Task: estimate the VASP (HSE06 single points, Freysoldt) result for Ti–V_O pair (threefold O site) in polar-phase HfO2 for Δμ(O) = −2 eV (remark: Fermi level 2 eV below the conduction edge).
Answer: E_form 3.99 eV